DFT results

single Ir adatom at an A step (with a square microfacet) of fcc Co(111)
functional: r²SCAN+rVV10
remark: this method missed its lab check on barriers
energy barrier for adatom hops across the upper terrace: 0.040 eV
ledge diffusion barrier, hopping at the foot of the step: 0.466 eV
interlayer hopping barrier E_a, upper step edge → lower terrace: 1.292 eV
E_ES (hopping), descent saddle relative to terrace saddle: 1.264 eV
step-descent barrier by exchange, from the upper step edge: 0.075 eV
saddle-point energy for step descent by exchange relative to the terrace-diffusion saddle point: 0.047 eV